Computed values

With HSE06 ΔSCF on r2SCAN geometries, we obtain for a Ga atom (neighbours O at 1.79, 1.83, 1.89 and 1.95 Å; nearest metal Zn at 2.82 Å; 3.06 Å from the defect) at an O vacancy (charge +2; the missing O was bonded to 1 In and 2 Ga; nearest metals In at 2.3 Å, Ga at 2.5 Å, Zn at 2.9 Å, Ga at 3.1 Å and Ga at 3.5 Å) in low-density a-InGaZnO₄ (ρ = 5.53 g/cm³) (remark: not checked against measurements; a learned potential made the glass; without the cell's charged background, about 0.2 eV higher per unit of positive charge) a core-level Ga 2p binding-energy shift (relative to its element's mean in the defect-free film) of 0.48 eV.
Calculations on Ca on Ga's site in wurtzite GaN (P63mc) (charge -1, atom: Ga with 4 N at 1.88 to 1.96 Å, 3.2 Å from the defect) with r2SCAN ΔSCF (remark: such values missed their lab check, which had only other elements) yield a core-level Ga 2p binding-energy shift (relative to the perfect crystal) of -0.51 eV, an initial-state part of the Ga 2p shift (relative to the perfect crystal) of -0.49 eV and a final-state (screening) part of the Ga 2p shift (relative to the perfect crystal) of -0.02 eV.
Calculations on antisite Ga on the As sublattice (GaAs) in ZB gallium(III) arsenide (charge -2, atom: Ga with 4 Ga at 2.36 Å, part of the defect) with HSE06 ΔSCF on r2SCAN geometries (remark: such values missed their lab check, which had only other elements; one k-point can split like atoms by about 0.3 eV) yield a core-level Ga 2p binding-energy shift (relative to the perfect crystal) of -2.34 eV.
Calculations on a Ga atom (bonded to 3 O at 1.75 to 1.83 Å and 1 F at 1.92 Å; bonded to the added F; 1.1 Å into the amorphous InGa3Zn2O8 from the interface) at an O vacancy with added F (charge +1; 0.8 Å into the amorphous InGa3Zn2O8 from the interface) in a stack of amorphous HfO2 on amorphous InGa3Zn2O8 with HSE06 ΔSCF (remark: atoms' shifts narrowly missed their lab check; one small model of the interface; includes a wider rearrangement of the stack) yield a core-level Ga 2p binding-energy shift (relative to the same atom without the defect) of 0.83 eV.
With HSE06 ΔSCF on r2SCAN geometries, we obtain for a Ga atom (neighbours O at 1.81, 1.82 and 1.84 Å; H at 1.56 Å; nearest metal Ga at 2.81 Å; 1.56 Å from the defect) at an O vacancy holding two H (charge +2; as one H on metal and a hydroxyl; the missing O was bonded to 3 Ga; nearest metals Ga at 1.8 Å, Ga at 1.9 Å, Ga at 2.2 Å, Ga at 3.4 Å and Ga at 3.7 Å) in amorphous GaZnO_x (Ga/Zn = 5/1) (remark: not checked against measurements; a learned potential made the glass; without the cell's charged background, about 0.2 eV higher per unit of positive charge) a core-level Ga 2p binding-energy shift (relative to its element's mean in the defect-free film) of 0.48 eV.
With HSE06 ΔSCF on r2SCAN geometries, we obtain for substitutional Rh on the Ga site (RhGa) in beta-gallium(III) oxide (C2/m, monoclinic) (charge 0, on the Ga site with 6 O at 1.94 to 2.07 Å, atom: Ga with 4 O at 1.83 to 1.87 Å, 3.4 Å from the defect) (remark: such values missed their lab check, which had only other elements) a core-level Ga 2p binding-energy shift (relative to the same site in the perfect crystal) of -0.10 eV and a core-level Ga 2p binding-energy shift (relative to the mean over Ga's sites in the perfect crystal) of -0.06 eV.
With r2SCAN ΔSCF, we obtain for a Ga atom (neighbours O at 1.86, 1.89 and 1.89 Å; H at 1.53 Å; nearest metal In at 3.00 Å; 1.53 Å from the defect) at an O vacancy holding two H (charge 0; as two H on metals; the missing O was bonded to 1 In and 2 Ga; nearest metals Ga at 1.8 Å, In at 2.2 Å, Ga at 2.5 Å, Ga at 2.9 Å and Ga at 3.5 Å) in amorphous InGaO_x (In/Ga = 3/1) (remark: not checked against measurements; a learned potential made the glass) a core-level Ga 2p binding-energy shift (relative to its element's mean in the defect-free film) of -0.73 eV.
With r2SCAN ΔSCF, we obtain for a Ga atom (with a share of the trapped electrons; neighbours O at 1.85, 1.88 and 1.98 Å; nearest metal Ga at 2.40 Å; 5.26 Å from the defect) at interstitial H (charge -1; as a hydroxyl; nearest metals Zn at 2.6 Å, In at 2.6 Å, In at 2.7 Å, Ga at 3.0 Å and Ga at 3.1 Å) in amorphous oxide with a metal composition of In:Ga:Zn = 1:3:2 (remark: not checked against measurements; a learned potential made the glass; metals trap two of the electrons, and in HSE06 such forms are almost never as stable as charge +1; without the cell's charged background, about 0.2 eV higher per unit of positive charge) a core-level Ga 2p binding-energy shift (relative to its element's mean in the defect-free film) of -0.51 eV.
With HSE06 ΔSCF on r2SCAN geometries, we obtain for a Ga atom (neighbours O at 1.80, 1.81 and 1.87 Å; H at 1.65 Å; nearest metal Zn at 2.64 Å; 1.65 Å from the defect) at an O vacancy holding one H (charge +1; as H on metal; the missing O was bonded to 2 Ga and 2 Zn; nearest metals Ga at 1.9 Å, Zn at 2.1 Å, Zn at 2.5 Å, Ga at 3.0 Å and Zn at 3.1 Å) in amorphous In-Ga-Zn oxide (In:Ga:Zn = 1:3:6) (remark: not checked against measurements; a learned potential made the glass; without the cell's charged background, about 0.2 eV higher per unit of positive charge) a core-level Ga 2p binding-energy shift (relative to its element's mean in the defect-free film) of -0.20 eV.